First-principles data

crystal	case	theory	remark	result
Ti at the Cu(111)/bcc Ta(110) coincidence interface	substituting on the most open Cu site, one solute atom per 0.78 nm², matched at 14:10 surface cells, rotated by 10.2°, Ta strained by 3.1% and -2.7%	DFT-r2SCAN	not checked against measurements; an idealized interface, with no sites tried inside the Ta	ΔE_seg (bulk Cu substitutional reference, negative = exothermic segregation) -0.31 eV
Ti at the Σ13 (320)[001] symmetric tilt grain boundary in fcc Cu	one solute atom per 0.69 nm²	DFT-PBEsol	the same calculation in r2SCAN missed its lab check	solute segregation energy to the lowest-energy site from a substitutional site in bulk Cu (negative if bound) -0.57 eV
Al at the coincidence boundary between Cu (111) and hexagonal wurtzite AlN (000-1) terminated by N	most compressed Cu site, solute density 1/0.72 nm⁻², coincidence cell 13:9, twist 13.9°, ε(AlN) = -2.2%, -2.2%	DFT-r2SCAN	not checked against measurements; an idealized interface, with no sites tried inside the AlN	ΔE_seg (bulk Cu substitutional reference, negative = exothermic segregation) -0.16 eV
Ta at the coincidence interface of Cu(111) with β-Si3N4(0001)	one solute atom per 0.50 nm², matched at 9:1 surface cells, rotated by 0°, Si3N4 strained by -0.3% and -0.3%	DFT-r2SCAN	not checked against measurements; an idealized interface, with no sites tried inside the Si3N4	solute segregation energy to the lowest-energy site from a substitutional site in bulk Cu (negative if bound) -0.67 eV
Si at the Cu(111)/TiN(111) coincidence interface with N-terminated TiN	substitution at the most open Cu site, coverage one solute per 0.66 nm², 4 and 3 surface cells matched, relative rotation 30°, TiN strained -2.4% and -2.4%	DFT-r2SCAN	not checked against measurements; an idealized interface, with no sites tried inside the TiN	ΔE_seg (bulk Cu substitutional reference, negative = exothermic segregation) 0.08 eV
tin at the coincidence-lattice interface of copper (111) with the aluminum-terminated (0001) face of α-phase Al2O3	0.72 nm² of interface per solute atom, surface cell ratio 13:4, relative rotation 13.9°, residual Al2O3 strain -4.2% / -4.2%	DFT-PBEsol	not checked against measurements; an idealized interface, with no sites tried inside the Al2O3; the cell's two interfaces act on each other across the thin layer	solute segregation energy to the lowest-energy site from a substitutional site in bulk Cu (negative if bound) -0.75 eV
Mn at the coherent Cu(111)–2 ML h-BN interface	0.66 nm² of interface per solute atom, surface cell ratio 1:1, relative rotation 0°, residual BN strain 0.7% / 0.7%	RPBE+D4	not checked against measurements; an idealized interface, with no sites tried inside the BN	solute segregation energy to the lowest-energy site from a substitutional site in bulk Cu (negative if bound) -0.11 eV
palladium at the coincidence-lattice interface of copper (111) with the tantalum-terminated (0001) face of WC-type TaN	0.66 nm² of interface per solute atom, surface cell ratio 4:3, relative rotation 30°, residual TaN strain -0.6% / -0.6%	RPBE	not checked against measurements; an idealized interface, with no sites tried inside the TaN	solute segregation energy to the lowest-energy site from a substitutional site in bulk Cu (negative if bound) -0.22 eV
S at the Cu(111)/C-terminated 3C-SiC(-1-1-1) coincidence interface	0.72 nm² of interface per solute atom, surface cell ratio 13:9, relative rotation 13.9°, residual SiC strain -1.4% / -1.4%	RPBE	not checked against measurements; an idealized interface, with no sites tried inside the SiC	solute segregation energy to the lowest-energy site from a substitutional site in bulk Cu (negative if bound) -0.96 eV
Cl segregant at the O-terminated Cu(111)/SiO2(0001) coincidence interface (SiO2 as α-quartz)	most compressed Cu site, solute density 1/0.66 nm⁻², coincidence cell 4:1, twist 0°, ε(SiO2) = 2.8%, 2.8%	DFT-r2SCAN	not checked against measurements; an idealized interface, with no sites tried inside the SiO2	ΔE_seg (bulk Cu substitutional reference, negative = exothermic segregation) 0.18 eV
Si atom at the Cu/Ta2N coincidence interface with Cu(111) parallel to Ta-terminated trigonal Ta2N(0001)	0.72 nm² of interface per solute atom, surface cell ratio 13:9, relative rotation 13.9°, residual Ta2N strain -1.2% / -1.2%	RPBE	not checked against measurements; an idealized interface, with no sites tried inside the Ta2N	solute segregation energy to the lowest-energy site from a substitutional site in bulk Cu (negative if bound) -0.50 eV
S impurity at the coincidence interface of (111)-oriented Cu and (0001)-oriented Ti	0.66 nm² of interface per solute atom, supercell with 4:3 surface cells, rotation angle 30°, in-plane strains in Ti of -0.6% and -0.6%	RPBE	not checked against measurements; an idealized interface, with no sites tried inside the Ti	solute segregation energy to the lowest-energy site from a substitutional site in bulk Cu (negative if bound) -1.26 eV